First-principles data

r2SCAN+rVV10 run on CoTeO3 (space group Pnma, no. 62) (remark: not the ground state) finished: ΔHf = -1.15 eV per atom
r²SCAN run on intermetallic VPd3Au12 (space group P4/mmm, no. 123), neutral antisite vanadium on the Au sublattice (site 2 of 5), simulation box of 32 atoms finished: mean outward displacement of first-shell atoms from the defect site = -0.030 Å, displacement d_max of the most displaced host atom = 0.046 Å